r²SCAN+rVV10 gives Br3Cl4Nb3Te (space group P3m1, no. 156) an electric field gradient Vzz at Nb of -8.28 ×10²¹ V/m², an asymmetry parameter of the electric field gradient at Nb of 0.12, a magnitude of the Nb quadrupole coupling constant of 64.0 MHz, a maximum niobium nuclear quadrupole resonance (NQR) frequency of 10.7 MHz, an electric field gradient Vzz at Te of -2.60 ×10²¹ V/m² and an asymmetry parameter of the electric field gradient at Te of 0.00.